{"compound": "AuSnNb4C2", "space_group": "C2/m, no. 12", "method": "r2SCAN+D3(BJ)+SOC", "remark": "doubtful: it includes the strain energy of another functional's geometry", "ΔH_mix relative to Nb2AuC (P63/mmc) and Nb2SnC (P63/mmc) [meV/atom]": -45.95}